Formula & Space group & Theory & Transport spin polarisation P_t (negative for minority spin) [%] & Lowest plasma frequency ω_p along any direction [eV] & Maximum plasma frequency over all directions [eV] & Electron mean free path–resistivity product λρ_0 [10⁻¹⁶ Ω m²] & ρλ along the best axis [10⁻¹⁶ Ω m²] & Resistivity times electron mean free path along the axis where the product is largest [10⁻¹⁶ Ω m²] \\
\hline
LaIr2Si2 & I4/mmm & DFT-r2SCAN & 0.00 & 3.32 & 5.30 & 18.8 & 11.7 & 27.0 \\